Q: What does rev-vdW-DF2 give for the reaction between RuCl4 and SiH3 adsorbates giving surface-bound RuCl3 and SiH3Cl on the (110) face of CsCl-type RuSi terminated by both ruthenium and silicon (remark: the saddle is only one stage's, and another may be higher; DFT didn't follow the whole path)?
A: The d(Ru–Cl) at the transition state for the bond being cleaved is 3.33 Å, the Cl–Si distance in the transition state, forming bond is 2.11 Å, the magnitude of the TS imaginary frequency with the slab atoms held fixed is 69 1/cm, the net Bader charge of the adsorbate at the transition state is -0.83 e and the ZPE correction to the forward barrier is -0.02 eV.